Relaxed structures from a DFT study of the etch step (*O)3Si(NH2) + HCl(g) → (*O)3SiCl + NH3(g) (HCl replacing NH2) on α-cristobalite SiO2(101) with 4.9 single silanols per nm²

They can include metastable forms, forms that only their symmetry keeps from distorting, and reference structures, such as a clean host or a free molecule. Many lattices were held, and may come from another functional. Learned potentials proposed many of the starting structures, and made any amorphous part.

A slab (1 Cl, 18 H, 1 N, 63 O and 32 Si atoms), relaxed in r2SCAN+rVV10 with the first 40 atoms held:
115
Lattice="12.8567 0 0 -2.0524 12.6918 0 0 0 25" pbc="T T F"
H 7.08 2.814 6
H 3.353 5.987 6
H -0.375 9.16 6
H 8.755 12.333 6
H 1.73 0.184 6.474
H 10.859 3.357 6.474
H 7.132 6.53 6.474
H 3.405 9.703 6.474
O 5.86 1.102 7.332
O 2.133 4.275 7.332
O 11.262 7.448 7.332
O 7.535 10.621 7.332
Si 6.589 2.542 7.355
Si 2.862 5.715 7.355
Si -0.866 8.888 7.355
Si 8.264 12.061 7.355
Si 2.254 0.295 7.843
O 9.267 0.518 7.774
Si 11.383 3.467 7.843
O 5.539 3.691 7.774
Si 7.656 6.64 7.843
O 1.812 6.864 7.774
Si 3.929 9.813 7.843
O 10.941 10.037 7.774
O 0 2.816 7.898
O 9.129 5.989 7.898
O 5.402 9.162 7.898
O 1.675 12.335 7.898
Si 5.232 0.017 8.345
O 2.383 1.84 8.29
Si 1.505 3.19 8.345
O 11.512 5.013 8.29
Si 10.634 6.363 8.345
O 7.785 8.186 8.29
Si 6.907 9.536 8.345
O 4.058 11.358 8.29
O 7.806 2.577 8.414
O 4.078 5.75 8.414
O 0.351 8.923 8.414
O 9.481 12.096 8.414
Si 1.645 8.063 8.847
Si 9.107 1.723 8.85
O 10.412 2.672 8.868
Si 5.376 4.893 8.858
O 6.682 5.846 8.864
O 2.952 9.02 8.869
Si 10.78 11.236 8.851
O -0.77 12.19 8.867
O 5.279 0.645 9.832
O 1.528 3.83 9.826
O 10.705 6.999 9.818
O 6.908 10.157 9.841
O 1.397 7.481 10.327
O 10.579 10.656 10.344
O 8.916 1.165 10.36
O 5.177 4.331 10.36
O 9.253 5.34 11.239
Si 4.638 0.382 11.28
O 0.198 2.125 11.293
Si 0.92 3.574 11.298
Si 10.065 6.745 11.27
O 5.596 8.435 11.342
Si 6.356 9.853 11.325
O 1.855 11.634 11.285
O 3.603 1.551 11.649
O 9.06 7.963 11.584
O -0.123 4.743 11.673
O 5.304 11.037 11.735
Si 1.983 7.622 11.827
Si 9.484 1.379 11.864
Si 5.709 4.492 11.886
O 3.453 6.974 11.874
Si -1.741 10.828 11.862
O 10.938 0.721 12.035
O 7.192 3.867 12.018
O -0.262 10.182 12.009
O 2.123 9.185 12.245
O 9.571 2.926 12.297
Si 1.271 10.546 12.326
O -1.595 12.386 12.262
O 5.834 0.4 12.388
Si 12.477 1.073 12.386
O 2.124 3.612 12.379
Si 8.714 4.299 12.361
O 5.812 6.032 12.357
O 11.226 6.744 12.388
Si 4.926 7.391 12.402
O 7.549 9.93 12.402
Si 5.138 12.293 12.706
O 8.452 0.569 12.841
Si 3.402 2.712 12.772
O 4.712 3.65 12.846
Si -0.314 5.896 12.808
O 0.981 6.864 12.835
Si 8.853 9.034 12.782
O 10.121 10.044 12.856
O 8.934 4.919 13.843
O 1.486 11.245 13.803
O 12.552 1.683 13.881
O 4.754 8.035 13.857
H 8.705 5.844 14.018
O 8.642 8.182 14.134
H 0.547 1.975 14.227
O 3.065 2.004 14.199
H 3.279 1.068 14.272
O -0.479 5.283 14.29
H 5.453 8.404 14.444
H 3.943 11.169 14.399
N 4.852 11.642 14.367
H 11.517 4.913 14.515
H 1.087 10.779 14.546
H 8.057 8.605 14.81
H 5.579 10.913 14.76
H 4.82 12.388 15.063
Cl 6.539 9.647 15.731
